Sn5SSeTe3 (Cm) by r²SCAN -> formation energy -0.32 eV atom⁻¹
alpha-PbO2-type germanium oxide, +3.6% shear strain between [001] and [010] by HSE06 -> ⟨dNN⟩ 1.857 Å, shortest Ge–neighbor distance in the first coordination shell 1.846 Å, longest Ge–neighbour distance in the first coordination sphere 1.963 Å